Computed values

* HfCrSn₂ in Immm, no. 71: r2SCAN (remark: the magnetic order is undecided) largest atomic moment 2.89 μB, magnetisation 0.17 T, size of the spin polarisation at Fermi level 23 %